Simulation summary

orthorhombic Sc2CoPdGa4 (Amm2, no. 38) by r²SCAN (remark: metallic, and in good metals electrons carry most of the heat) => B/G 2.21, longitudinal speed of sound 5.14 km/s, S-wave velocity VS 2.73 km/s, Debye sound velocity vD 3.05 km/s, Debye temperature TD 360 K, κ_min 0.92 W m⁻¹ K⁻¹
orthorhombic NiAgIn2 (Imm2, no. 44) by r²SCAN (remark: metallic, and in good metals electrons carry most of the heat) => B/G 2.52, longitudinal speed of sound 3.78 km/s, S-wave velocity VS 1.92 km/s, Debye sound velocity vD 2.16 km/s, Debye temperature TD 241 K, κ_min 0.60 W m⁻¹ K⁻¹
monoclinic CaMn3P2 (C2/m, no. 12) by r²SCAN (remark: metallic, and in good metals electrons carry most of the heat) => B/G 1.45, longitudinal speed of sound 4.92 km/s, S-wave velocity VS 2.95 km/s, Debye sound velocity vD 3.26 km/s, Debye temperature TD 373 K, κ_min 0.89 W m⁻¹ K⁻¹
Mg3Ag2 (I4/mmm) by r²SCAN (remark: metallic, and in good metals electrons carry most of the heat) => B/G 1.97, longitudinal speed of sound 4.47 km/s, S-wave velocity VS 2.46 km/s, Debye sound velocity vD 2.74 km/s, Debye temperature TD 307 K, κ_min 0.74 W m⁻¹ K⁻¹